DFT results

## a-In-Zn-O (cation ratio In:Zn = 1:3), O atom (bonded to 1 In and 3 Zn; 3.28 Å from the defect) (the lower in shift of 2 such) at an O vacancy holding one H (charge -1; as H on metal; the missing O was bonded to 4 Zn; nearest metals Zn at 1.3 Å, Zn at 1.7 Å, Zn at 1.7 Å, Zn at 2.8 Å and In at 3.3 Å)
r2SCAN results
remark: not checked against measurements; a learned potential made the glass; it may ionize in a larger cell; metals trap two of the electrons, and in HSE06 such forms are almost never as stable as charge +1; includes a lasting rearrangement of the glass; without the cell's charged background, about 0.2 eV higher per unit of positive charge; with the core hole its sign may differ
initial-state O 1s binding-energy shift (relative to its element's mean in the defect-free film): -0.46 eV
initial-state O 1s binding-energy shift (relative to the same atom without the defect): -0.08 eV

## amorphous InGaZnO4 (cooled at 270 K/ps), O atom (bonded to 2 In, 1 Ga and 1 Zn; 2.87 Å from the defect) at an O vacancy holding two H (charge 0; as two H on metals; the missing O was bonded to 2 In and 2 Zn; nearest metals Zn at 1.8 Å, Zn at 2.0 Å, In at 2.2 Å, Ga at 3.4 Å and Ga at 3.5 Å)
r2SCAN results
remark: not checked against measurements; a learned potential made the glass; includes a lasting rearrangement of the glass; with the core hole its sign may differ
initial-state O 1s binding-energy shift (relative to its element's mean in the defect-free film): -0.10 eV
initial-state O 1s binding-energy shift (relative to the same atom without the defect): -0.17 eV

## a-InGaZnO (In:Ga:Zn = 3:1:2), O atom (bonded to 3 In; 2.96 Å from the defect) at interstitial H (charge -1; as H on metal; nearest metals In at 1.7 Å, Ga at 2.9 Å, In at 3.0 Å, In at 3.4 Å and In at 3.4 Å)
r2SCAN results
remark: not checked against measurements; a learned potential made the glass; usually not the lowest form at this charge; without the cell's charged background, about 0.2 eV higher per unit of positive charge; with the core hole its sign may differ
initial-state O 1s binding-energy shift (relative to its element's mean in the defect-free film): 0.21 eV
initial-state O 1s binding-energy shift (relative to the same atom without the defect): -0.03 eV

## a-InGaZnO (In:Ga:Zn = 2:1:1), O atom (of a hydroxyl; neighbours Ga at 1.98 Å (which has 4 O), Zn at 2.26 Å (5 O), In at 2.28 Å (6 O); H at 1.016 Å; 1.02 Å from the defect) at interstitial H (charge +1; as a hydroxyl; nearest metals Ga at 2.3 Å, Zn at 2.5 Å, In at 2.7 Å, Ga at 2.7 Å and Zn at 2.8 Å)
r2SCAN results
remark: not checked against measurements; a learned potential made the glass; without the cell's charged background, about 0.2 eV higher per unit of positive charge; with the core hole its sign may differ
initial-state O 1s binding-energy shift (relative to its element's mean in the defect-free film): 0.88 eV
initial-state O 1s binding-energy shift (relative to the same atom without the defect): 1.25 eV

## a-Ga-Zn-O (cation ratio Ga:Zn = 2:1), O atom (bonded to 3 Ga; 2.83 Å from the defect) at interstitial H (charge +1; as a hydroxyl; nearest metals Ga at 2.4 Å, Zn at 2.5 Å, Ga at 2.7 Å, Ga at 2.8 Å and Zn at 2.8 Å)
r2SCAN results
remark: not checked against measurements; a learned potential made the glass; without the cell's charged background, about 0.2 eV higher per unit of positive charge; with the core hole its sign may differ
initial-state O 1s binding-energy shift (relative to its element's mean in the defect-free film): 0.42 eV
initial-state O 1s binding-energy shift (relative to the same atom without the defect): 0.12 eV

## a-In-Ga-O (cation ratio In:Ga = 1:1), O atom (bonded to 1 In and 2 Ga; 3.32 Å from the defect) (the lower in shift of 2 such) at an O vacancy (charge +2; the missing O was bonded to 2 In and 1 Ga; nearest metals In at 2.1 Å, In at 2.7 Å, Ga at 3.0 Å, Ga at 3.1 Å and Ga at 3.2 Å)
r2SCAN results
remark: not checked against measurements; a learned potential made the glass; includes a lasting rearrangement of the glass; without the cell's charged background, about 0.2 eV higher per unit of positive charge; with the core hole its sign may differ
initial-state O 1s binding-energy shift (relative to its element's mean in the defect-free film): 0.21 eV
initial-state O 1s binding-energy shift (relative to the same atom without the defect): 0.44 eV

## a-InGaZnO (In:Ga:Zn = 2:2:1), O atom (bonded to 1 In, 1 Ga and 1 Zn; 1.79 Å from the defect) at interstitial H (charge -1; as a hydroxyl; nearest metals Zn at 2.4 Å, In at 2.7 Å, In at 2.8 Å, Ga at 2.9 Å and In at 3.1 Å)
r2SCAN results
remark: not checked against measurements; a learned potential made the glass; metals trap two of the electrons, and in HSE06 such forms are almost never as stable as charge +1; without the cell's charged background, about 0.2 eV higher per unit of positive charge; with the core hole its sign may differ
initial-state O 1s binding-energy shift (relative to its element's mean in the defect-free film): -0.41 eV
initial-state O 1s binding-energy shift (relative to the same atom without the defect): 0.19 eV

## amorphous In-Ga-Zn oxide (In:Ga:Zn = 1:3:6), O atom (bonded to 2 In and 2 Zn; 3.13 Å from the defect) at an O vacancy (charge +2; the missing O was bonded to 4 Zn; nearest metals Zn at 2.2 Å, Zn at 2.3 Å, Zn at 2.5 Å, Zn at 2.6 Å and Zn at 2.7 Å)
r2SCAN results
remark: not checked against measurements; a learned potential made the glass; without the cell's charged background, about 0.2 eV higher per unit of positive charge; with the core hole its sign may differ
initial-state O 1s binding-energy shift (relative to its element's mean in the defect-free film): 0.08 eV
initial-state O 1s binding-energy shift (relative to the same atom without the defect): 0.09 eV

## amorphous In-Ga-Zn oxide (In:Ga:Zn = 4:1:1), O atom (bonded to 4 In; 3.18 Å from the defect) at an O vacancy holding two H (charge +2; as one H on metal and a hydroxyl; the missing O was bonded to 4 In; nearest metals In at 2.1 Å, In at 2.2 Å, In at 2.3 Å, In at 2.7 Å and In at 3.6 Å)
r2SCAN results
remark: not checked against measurements; a learned potential made the glass; includes a lasting rearrangement of the glass; without the cell's charged background, about 0.2 eV higher per unit of positive charge; with the core hole its sign may differ
initial-state O 1s binding-energy shift (relative to its element's mean in the defect-free film): -0.21 eV
initial-state O 1s binding-energy shift (relative to the same atom without the defect): 0.00 eV

## a-InGaZnO (In:Ga:Zn = 3:1:1), O atom (bonded to 3 In and 1 Zn; 3.14 Å from the defect) at an O vacancy (charge 0; the missing O was bonded to 2 In and 2 Zn; nearest metals In at 1.8 Å, Zn at 2.0 Å, Zn at 2.1 Å, In at 2.4 Å and Zn at 3.2 Å)
r2SCAN results
remark: not checked against measurements; a learned potential made the glass; with the core hole its sign may differ
initial-state O 1s binding-energy shift (relative to its element's mean in the defect-free film): -0.15 eV
initial-state O 1s binding-energy shift (relative to the same atom without the defect): 0.11 eV

## a-Ga-Zn-O (cation ratio Ga:Zn = 1:2), O atom (bonded to 1 Ga and 2 Zn; 2.82 Å from the defect) at interstitial H (charge +1; as a hydroxyl; nearest metals Zn at 2.5 Å, Zn at 2.7 Å, Zn at 2.8 Å, Ga at 2.8 Å and Ga at 3.1 Å)
r2SCAN results
remark: not checked against measurements; a learned potential made the glass; includes a lasting rearrangement of the glass; without the cell's charged background, about 0.2 eV higher per unit of positive charge; with the core hole its sign may differ
initial-state O 1s binding-energy shift (relative to its element's mean in the defect-free film): -0.29 eV
initial-state O 1s binding-energy shift (relative to the same atom without the defect): 0.09 eV

## amorphous In-Ga-Zn oxide (In:Ga:Zn = 5:1:3), O atom (bonded to 1 In, 1 Ga and 2 Zn; 3.40 Å from the defect) at an O vacancy (charge +2; the missing O was bonded to 3 In and 1 Ga; nearest metals In at 2.3 Å, In at 2.3 Å, Ga at 2.5 Å, In at 2.6 Å and In at 3.4 Å)
r2SCAN results
remark: not checked against measurements; a learned potential made the glass; without the cell's charged background, about 0.2 eV higher per unit of positive charge; with the core hole its sign may differ
initial-state O 1s binding-energy shift (relative to its element's mean in the defect-free film): 0.31 eV
initial-state O 1s binding-energy shift (relative to the same atom without the defect): -0.08 eV